Compound	System	Method	Remark	Result
clean (110)-oriented InAs surface	surface In atom (bonded to 3 As, and to O of the adsorbate; 0.3 Å below the adsorbate-free surface's top heavy atom) beside the adsorbed product of the step MeOH → OMe* + H* (MeOH dissociates at a bond to H), surface coverage 0.64 nm⁻²	PBEsol ΔSCF on r2SCAN+rVV10 geometries	its lab check passed, but had no case like this; the product may have lower forms	binding energy offset of the indium 3d5/2 photoemission peak from the substrate's own peak -0.21 eV
unpassivated germanium (100) in the p(2×2) tilted-dimer structure	In atom (in CH3In; bonded to C, and to 2 Ge of the surface) of the adsorbed product of the step InMe2* → InMe* + Me* (earlier: InMe3 dissociates at its bond to Me), surface coverage 0.78 nm⁻²	PBEsol ΔSCF on r2SCAN+rVV10 geometries	not checked against measurements; the product may have lower forms	indium 3d5/2 core-electron binding energy relative to that of In bonded to 3 C in an isolated In(CH₃)₃ molecule -1.59 eV
clean In2O3(111) (bixbyite, space group Ia-3)	surface In atom (bonded to 5 O, and to O of the adsorbate; 1.0 Å below the adsorbate-free surface's top heavy atom; one of 3 alike) beside reacted H2O2 (split into HO2 (on In) and H (on O)), surface coverage 0.56 nm⁻²	HSE06 ΔSCF on r2SCAN+rVV10 geometries	other products may be lower	binding energy offset of the indium 3d5/2 photoemission peak from the substrate's own peak 0.24 eV